First-principles data

[r²SCAN] Al3OF7 (space group C2): theoretical minimum direct energy gap = 6.83 eV
[r²SCAN] Mn3B2N (space group Cmmm): largest atomic magnetic moment = 3.13 μ_B, Js = 0.00 T, unsigned degree of spin polarisation at EF = 0.00 %, energy of the lowest non-ferromagnetic order relative to the ferromagnetic state = -92 meV per magnetic atom
[r²SCAN] Sr2BiAlO5 (space group Pc): V/N = 16.3 Å^3/atom
[r²SCAN] Fe3Ni (space group No. 223): volumetric mass density = 8.04 g/cc, energy above the convex hull of competing phases = 40 meV per atom, atomization energy per atom = 4.69 eV per atom, DOS at EF = 0.71 per eV per atom
[r²SCAN] Ca2GaZr2N5 (space group P3m1): bulk modulus B = 174 GPa
[r²SCAN] MgAl2GeO6 (space group R-3): shear modulus G = 139 GPa, Young's modulus of elasticity = 348 GPa
[r²SCAN] Ba2MnAlN3 (space group P-1): E_form = -0.91 eV per atom
[r2SCAN+rVV10] BGeO5P (space group No. 1): magnetic moment per atom = 0.00 μB per atom
[r²SCAN] Ac2BaNi2O12PbRu2 (space group No. 148): energy above the convex hull of competing phases = -14 meV per atom
[r2SCAN+U] NaMoO2 (space group R-3m): shear modulus G = 58 GPa, Young's modulus of elasticity = 148 GPa
[r²SCAN] GeMo3Si5 (space group No. 115): V/N = 13.6 Å^3/atom
[r2SCAN+rVV10] AuSe2Y (space group No. 156): E_form = -1.23 eV per atom
[r2SCAN+rVV10] LiO6VW (space group No. 2): shear modulus G = 45 GPa, Young's modulus of elasticity = 114 GPa
[r²SCAN] LiScP (space group P-62m): V/N = 15.9 Å^3/atom
[PBEsol] AlB2W2 (space group No. 65): shear modulus G = 145.7 GPa, Young's modulus of elasticity = 371 GPa
[r²SCAN] TaNb3N4 (space group P-6): magnetic moment per atom = 0.00 μB per atom
[r2SCAN+rVV10] Ag5O4P (space group No. 82): V/N = 14.2 Å^3/atom
[HSE06] Re(NH3)2O(OH)2·2H2O (space group No. 14): theoretical minimum direct energy gap = 2.05 eV
[r²SCAN] B6C8Mg3 (space group No. 20): V/N = 9.4 Å^3/atom
[r2SCAN+rVV10] cubic BaCl2 (space group Fm-3m): magnetic moment per atom = 0.00 μB per atom
[r²SCAN] Ge3Ta2Zr (space group No. 1): E_form = -0.47 eV per atom
[PBEsol] HfMgZn2 (space group No. 139): V/N = 17.0 Å^3/atom
[r2SCAN+rVV10] Ru2P2S (space group Pbcn): E_form = -0.47 eV per atom
[r2SCAN+DMFT at 600 K with a fixed double counting, paramagnetic] VZn3 (space group No. 123), double counting: fixed, bands: r2scan, kelvin: 600: PM-state E_gap (DMFT) = 0.0 eV, largest long-time local moment (z component, paramagnetic DMFT) = 0.62 μ_B, largest DMFT instantaneous on-site magnetic moment (z component) = 2.09 μ_B